{"formula": "silver(I) orthoborate (Ag3BO3)", "sg": "R-3c, No. 167", "case": "(10-14) face", "xc": "r2SCAN+rVV10", "remark": "perhaps lowered by a distortion", "surface energy σ [J/m2]": 0.72}
{"formula": "Hf3 N5 Sc3(101) surface", "sg": "C2/m, No. 12", "xc": "DFT (r2SCAN)", "surface energy σ [J/m2]": 1.59}
{"formula": "magnesium tetraphosphide (MgP4)", "sg": "P2_1/c, No. 14", "case": "(10-2) face", "xc": "DFT (r2SCAN)", "surface energy σ [J/m2]": 0.90}
{"formula": "Al1 In3 P4(110) surface", "sg": "P-43m, No. 215", "xc": "DFT (r2SCAN)", "surface energy σ [J/m2]": 0.79}
{"formula": "Al3 Co4 Ti1(114) surface", "sg": "I4/mmm, No. 139", "xc": "DFT (r2SCAN)", "surface energy σ [J/m2]": 2.46}
{"formula": "Bi1 O8 P2 Sc1(100) surface", "sg": "I-4m2, No. 119", "xc": "DFT (r2SCAN)", "surface energy σ [J/m2]": 0.48}
{"formula": "Pt4 Rh4 V1(301) surface", "sg": "I4/mmm, No. 139", "xc": "DFT (r2SCAN)", "surface energy σ [J/m2]": 2.14}
{"formula": "F5 Rb1 S1(211) surface", "sg": "Pnma, No. 62", "xc": "r2SCAN+rVV10", "surface energy σ [J/m2]": 0.22}
{"formula": "Al3 Fe4 Ga1(112) surface", "sg": "I4/mmm, No. 139", "xc": "DFT (r2SCAN)", "surface energy σ [J/m2]": 1.86}
{"formula": "AuInS2", "sg": "I-42d", "case": "(110) surface", "xc": "DFT (r2SCAN)", "remark": "perhaps lowered by a distortion", "surface energy σ [J/m2]": 0.16}
{"formula": "Hf1 N1 Ti2(13-1) surface", "sg": "C2/m, No. 12", "xc": "DFT (r2SCAN)", "surface energy σ [J/m2]": 2.03}
{"formula": "Ag1 Ca1 F6 La1(01-11) surface", "sg": "P3, No. 143", "xc": "DFT (r2SCAN)", "surface energy σ [J/m2]": 0.60}